{"compound": "α-cristobalite SiO2(101) with 4.9 single Si-OH groups per nm²", "system": "reaction O-Zr(NMe2)3* + H2O + H2O → O-Zr(NMe2)2(OH)* + HNMe2 + H2O (co-reactant's ligand exchange; following O-H* + Zr(NMe2)4 → O-Zr(NMe2)3* + HNMe2; the grafted Zr is bonded to one O and one OH of the surface), 1.63 nm² cell", "method": "HSE06-D3(BJ)//r²SCAN+rVV10", "remark": "not checked against measurements", "E_ads of both co-adsorbed molecules before reaction (negative if bound) [eV]": -1.13, "energy of the separated products relative to the separated reactants [eV]": -0.55, "energy of the adsorbed products relative to the separated reactants, before desorption [eV]": -1.51, "energy required to desorb both gaseous products [eV]": 0.96}